Calculated properties

When pseudomorphic Ti/Pd(110) is calculated with r²SCAN+rVV10 (remark: this method missed its lab check on wetting; the slab's magnetism may be an artefact), the ΔE_bury per atom (first ML beneath one substrate layer) is -0.72 eV.
When pseudomorphic Ti/Ta(110) is calculated with PBEsol (remark: the same calculation in r2SCAN+rVV10 missed its lab check on wetting; a layer relaxed to another structure in this method), the ΔE_bury per atom (first ML beneath one substrate layer) is 0.36 eV.
We ran RPBE on pseudomorphic Os/Pd(100) (remark: the same calculation in r2SCAN+rVV10 missed its lab check on wetting; the slab's magnetism may be an artefact) and found that its ΔE_bury per atom (first ML beneath one substrate layer) is -1.05 eV.
When pseudomorphic V/Co(0001) is calculated with PBEsol (remark: the same calculation in r2SCAN+rVV10 missed its lab check on wetting; a layer relaxed to another structure in this method), the ΔE_bury per atom (first ML beneath one substrate layer) is -0.33 eV.
We ran RPBE on pseudomorphic Zn/V(110) (remark: the same calculation in r2SCAN+rVV10 missed its lab check on wetting; a layer relaxed to another structure in this method) and found that its ΔE_bury per atom (first ML beneath one substrate layer) is 0.93 eV.